pair of neutral Os and Ir atoms in vacuum, iridium projectile, osmium target at rest, energies in the laboratory system, classical scattering by the repulsive branch of the lowest state identified | scalar-relativistic r²SCAN (remark: not checked against measurements) | stopping cross section due to elastic nuclear collisions at 201 eV 521 eV Å² | stopping cross section due to elastic nuclear collisions at 603 eV 1090 eV Å² | stopping cross section due to elastic nuclear collisions at 2010 eV 2220 eV Å² | stopping cross section due to elastic nuclear collisions at 6031 eV 3940 eV Å²